[rev-vdW-DF2] Zr(CH3O)(MeCp)2(CH2) adsorbed on Si-terminated ZrSi2(021) (axes c < a < b): d(C_ads–Si_surf), shortest = 1.89 Å, d(C_ads–Zr_surf), shortest = 2.54 Å, maximum Zr–C bond distance in the adsorbate = 2.58 Å, longest C-C bond length in the adsorbate = 1.50 Å, Zr–O bond distance in the adsorbate = 1.96 Å, C–O bond distance in the adsorbate = 1.40 Å
[rev-vdW-DF2] CH3CCHC(CH2)O on a NiSi(010) surface terminated by both Ni and Si atoms (indexed with b < a < c): d(C_ads–Si_surf), shortest = 1.88 Å, d(O_ads–Si_surf), shortest = 1.71 Å, d(C_ads–Ni_surf), shortest = 2.12 Å, longest C-C bond length in the adsorbate = 1.51 Å, C–O bond distance in the adsorbate = 1.33 Å